- Cu8HfSc3 in #160: PET-OMat-S (machine-learned potential) elastic constant C44 39.26 GPa, Poisson's ratio (Hill average) 0.330, longitudinal speed of sound in a polycrystal 4.648 km/s, transverse speed of sound in a polycrystal 2.344 km/s, elastic Debye temperature 317.1 K
- GaZnAg2Li4 in #160: MACE-MPA-0 (machine-learned potential) elastic constant C44 17.39 GPa, Poisson's ratio (Hill average) 0.295, longitudinal speed of sound in a polycrystal 3.768 km/s, transverse speed of sound in a polycrystal 2.033 km/s, elastic Debye temperature 269.8 K
- Al3Cu3Ru2 in #187: SevenNet-l3i5 (machine-learned potential) elastic constant C44 6.40 GPa
- NaP in #123: MACE-MPA-0 (machine-learned potential) elastic constant C44 14.20 GPa, Poisson's ratio (Hill average) 0.277, longitudinal speed of sound in a polycrystal 5.399 km/s, transverse speed of sound in a polycrystal 2.997 km/s, elastic Debye temperature 376.6 K
- TiLaO2S in #123: MACE-MPA-0 (machine-learned potential) elastic constant C44 26.18 GPa, Poisson's ratio (Hill average) 0.342, longitudinal speed of sound in a polycrystal 6.338 km/s, transverse speed of sound in a polycrystal 3.107 km/s, elastic Debye temperature 419.9 K
- Ga2Co3Rh2Fe3 in #99: MACE-MPA-0 (machine-learned potential) elastic constant C44 116.3 GPa
- Sr3SeTe2 in P-6m2: PET-OMat-S (machine-learned potential) elastic constant C44 19.53 GPa, Poisson's ratio (Hill average) 0.260, longitudinal speed of sound in a polycrystal 3.606 km/s, transverse speed of sound in a polycrystal 2.054 km/s, elastic Debye temperature 205.9 K
- ZrTiTaN3 in P3m1: PET-OMat-S (machine-learned potential) elastic constant C44 171.4 GPa
- Y2Sc3N5 in #139: PET-OMAD-S (machine-learned potential) elastic constant C44 137.7 GPa, Poisson's ratio (Hill average) 0.185, longitudinal speed of sound in a polycrystal 8.533 km/s, transverse speed of sound in a polycrystal 5.306 km/s, elastic Debye temperature 750.4 K
- GeSi3C3Sn in #156: PET-OMat-S (machine-learned potential) elastic constant C44 76.75 GPa
- In3GaP2As2 in R3m: PBE elastic constant C44 26.99 GPa, Poisson's ratio (Hill average) 0.269, Vickers hardness (empirical estimate) 4.629 GPa, longitudinal speed of sound in a polycrystal 4.451 km/s, transverse speed of sound in a polycrystal 2.502 km/s, elastic Debye temperature 277.9 K
- ScGa2InN4 in #111: SevenNet-0 (machine-learned potential) elastic constant C44 80.53 GPa
- WNb2TaSi4 in #160: PET-OMAD-S (machine-learned potential) (remark: doubtful: it relaxed to a cell whose proportions differ from the given one's by over 8%) elastic constant C44 106.2 GPa
- GaZn2Hf in #123: PET-OMat-S (machine-learned potential) elastic constant C44 65.37 GPa, Poisson's ratio (Hill average) 0.271, longitudinal speed of sound in a polycrystal 4.295 km/s, transverse speed of sound in a polycrystal 2.408 km/s, elastic Debye temperature 313.6 K
- Sn2CaBaO6 in #123: PBEsol elastic constant C44 72.74 GPa, Poisson's ratio (Hill average) 0.264, longitudinal speed of sound in a polycrystal 6.590 km/s, transverse speed of sound in a polycrystal 3.731 km/s, elastic Debye temperature 519.1 K
- AlInO3 in #155: MACE-MPA-0 (machine-learned potential) elastic constant C44 79.95 GPa, Poisson's ratio (Hill average) 0.299, longitudinal speed of sound in a polycrystal 7.199 km/s, transverse speed of sound in a polycrystal 3.855 km/s, elastic Debye temperature 579.1 K